W2TiTa (space group P2/m) | GGA-PBEsol | resistivity ρ at 300 K 16.1 μΩ·cm